Calculated properties

At the revTPSS level, ordered In0.5Ga0.5As [P3m1, #156] (-1.5% biaxial strain in the (0001) plane) shows a strain energy of 4.903 meV per atom and an average in-plane stress (tensile positive) of -1.970 GPa.